{"compound": "CH₃CH(CH₃)OH* → CH₃CH(CH₃)O* + H* on Cp-precovered Rh(111) (1.9 Cp/nm²)", "system": "1.57 nm² cell", "method": "harmonic transition-state theory on rev-vdW-DF2", "remark": "this method missed its lab check on clean surfaces' barriers; may be too fast, as any rise to the separated fragments isn't counted", "log10 of the forward rate constant in s⁻¹ at 200 °C": 8.6, "log10 of the forward rate constant in s⁻¹ at 300 °C": 9.3, "log10 of the forward rate constant in s⁻¹ at 400 °C": 9.8}
{"compound": "the reaction Ir(CH2CHCH2)(CO)3* → Ir(CH2CHCH)(CO)3* + H* on Ir(111) precovered with 3.1 CH2CHCH2 per nm²", "system": "1.61 nm² cell", "method": "harmonic transition-state theory on optB88-vdW//rev-vdW-DF2", "remark": "the same calculation in rev-vdW-DF2 missed its lab check on clean surfaces' barriers; a bond is so stretched that an adsorbate may be little more than its pieces; a ligand is bound by another atom than usual; the barrier may be far too high, as the path may not begin at the reactant's lowest pose; may be too fast, as any rise to the separated fragments isn't counted", "log10 of the forward rate constant in s⁻¹ at 200 °C": 5.5, "log10 of the forward rate constant in s⁻¹ at 300 °C": 6.9, "log10 of the forward rate constant in s⁻¹ at 400 °C": 7.9}